With r²SCAN, we obtain for Ag1 Mg3 Rh1 [Cmcm] a states at the Fermi level of 0.37 per eV per atom.
Calculations on As2 Se6 Te1 [C2/m] with r2SCAN+rVV10 yield a states at the Fermi level of 0.43 per eV per atom.